1. Mg3ZnO4 (P-43m, cubic): DD-r²SCANH calculated bandgap 5.96 eV
2. C2FNO (P-1, triclinic): r²SCAN+D3(BJ)-ATM εs 2.7
3. BaSrMg (Imma, orthorhombic): PBEsol N(E) within ~0.2 eV of EF 1.396 states/eV per atom, Hill shear modulus 6.50 GPa, Hill-averaged Young's modulus 16.83 GPa, Drude plasma energy ħω_p averaged over directions 2.358 eV, direction-averaged resistivity scaling figure of merit (ρ0λ) 26.43 10⁻¹⁶ Ω m², Hill-averaged Poisson ratio 0.295
4. Li4CuNF2 (Immm): HSE06 average volume per atom 11.9 A^3/atom
5. TaAu5 (C2/m, monoclinic), ε_biax = +3% in the (001) plane: r2SCAN (remark: without LO-TO splitting) highest-frequency Γ mode without LO–TO splitting 149 cm^-1
6. Ba2MgH6 (P-3m1): DSH calculated bandgap 4.55 eV
7. chalcopyrite CuBS2, +1.5% [001] uniaxial strain: PET-MAD-S 1.6+D3(BJ) (machine-learned potential) strain-induced change in total energy 1.141 meV atom⁻¹, stress along the uniaxial loading direction (positive for tension) 1.779 GPa
8. Zr2TiAg (P4_2/mmc, tetragonal): WC (remark: doubtful: it includes the strain energy of another functional's geometry) heat of formation -0.01 eV atom⁻¹
9. GaAl2N2P (Cm, monoclinic), ε_biax = +1.2% in the (100) plane: PBEsol (remark: doubtful: the gap is so narrow that the bands may be crossed or inverted) calculated bandgap 0.13 eV
10. La2Au2S5O (P1, triclinic): optB88-vdW average volume per atom 22.9 A^3/atom
11. Ba2Au2Sn (Immm), +1.5% biaxial strain in the (100) plane: r²SCAN+SOC N(E) within ~0.2 eV of EF 0.294 states/eV per atom, strain-induced change in total energy 2.589 meV atom⁻¹, avg. in-plane stress (+ = tension) 0.933 GPa
12. ZrWS4 (P-6m2, hexagonal): r²SCAN+D3(BJ) heat of formation -1.23 eV atom⁻¹
13. Ag2Ni2AsP (P4mm, tetragonal), fixed Rh2Ni2AsP cell: PBEsol N(E) within ~0.2 eV of EF 0.620 states/eV per atom, Drude plasma energy ħω_p averaged over directions 5.927 eV, Drude plasma frequency for light polarized in the basal plane 6.174 eV, free-carrier plasma energy in the c direction 5.401 eV, direction-averaged resistivity scaling figure of merit (ρ0λ) 7.532 10⁻¹⁶ Ω m², in-plane ρ0 × λ (⊥ c) 6.836 10⁻¹⁶ Ω m²
14. Mg2HgZn2S5 (I-4m2, tetragonal), pressure: 1.5 GPa: rev-vdW-DF2 average volume per atom 22.1 A^3/atom
15. K3ScCl6 (R-3), +2.4% uniaxial strain along [0001]: MACE-MPA-0 (machine-learned potential) (remark: without LO-TO splitting) highest-frequency Γ mode without LO–TO splitting 268 cm^-1
16. Cd2PbSe2S2 (Fmm2, orthorhombic): HISS+SOC calculated bandgap 1.58 eV
17. hexagonal close-packed ruthenium: LDA Debye temperature from elastic wave velocities 581.5 K [experiment: Debye temperature = 600 K (hexagonal)]
18. InGa3Te2S2 (P3m1, trigonal), under +3.38% shear between [1-100] and [11-20]: rVV10 strain-induced change in total energy 2.081 meV atom⁻¹, shear stress component 0.730 GPa
19. Hf3ZrAu4Al4 (Imm2): r2SCAN (remark: doubtful: the reference from which the result counts may be unsound) ΔE_mix vs. P-6m2 ZrAuAl and P-6m2 HfAuAl -0.572 meV atom⁻¹
20. Mg3CdSe2Te2 (R3m): r²SCAN+SOC heat of formation -1.07 eV atom⁻¹
21. MoN2 (molybdenum dinitride) (Fd-3m, cubic): HSE06 calculated minimum direct band gap 0.773 eV
22. Cu2AuSbSe4 (I-42m, tetragonal): PBEsol K0 68 GPa
23. In2SeI4 (I4/mmm, tetragonal): PBEsol lowest optical phonon frequency at Γ (imaginary shown as negative) 28.40 cm^-1
24. La3Te2S (P-3m1, trigonal), pressure: 6 GPa: r2SCAN N(E) within ~0.2 eV of EF 0.612 states/eV per atom, Drude plasma frequency for light polarized in the basal plane 3.859 eV, direction-averaged resistivity scaling figure of merit (ρ0λ) 17.11 10⁻¹⁶ Ω m², in-plane ρ0 × λ (⊥ c) 18.56 10⁻¹⁶ Ω m², product of resistivity and electron mean free path along the c direction 14.80 10⁻¹⁶ Ω m²
25. Zn2SeTe (I-42d, tetragonal): PBEsol K0 57 GPa
26. ScSbS (P4/nmm, tetragonal): HSE06 (remark: without LO-TO splitting) highest-frequency Γ mode without LO–TO splitting 305 cm^-1
27. Na3Sr3AsSb2 (P-62m, hexagonal): PBEsol hole effective mass mh* harmonically averaged over directions 0.215 m0, Hill shear modulus 24.12 GPa, Hill-averaged Young's modulus 58.15 GPa, elastic constant C11 59.98 GPa, elastic constant C12 16.39 GPa
28. CuLi (Pm-3m, cubic), fixed PdLi cell: GW (G0W0@PBEsol) N(E) within ~0.2 eV of EF 0.312 states/eV per atom, avg. Fermi velocity vF 9.103 10⁵ m/s
29. Fr2CdH4 (I4/mmm, tetragonal): PBEsol (remark: without LO-TO splitting) highest-frequency Γ mode without LO–TO splitting 1087 cm^-1
30. VMoSi4 (C2/m, monoclinic), fixed TaMoSi4 cell: rev-vdW-DF2 calculated bandgap 0.00 eV
31. Sc2NiSb (Amm2, orthorhombic): PBEsol+DMFT largest lasting magnetic moment of any d shell in the paramagnetic regime 0.046 μ_B, largest instantaneous d-shell moment m_inst 1.010 μ_B, mass enhancement m*/m 1.079
32. GaSbO4 (gallium antimonate) (F-43m, cubic): PET-OMAD-S (machine-learned potential) Hill shear modulus 17.44 GPa, Hill-averaged Young's modulus 49.07 GPa, elastic constant C11 98.55 GPa, elastic constant C12 82.42 GPa, elastic constant C44 29.04 GPa, Hill-averaged Poisson ratio 0.407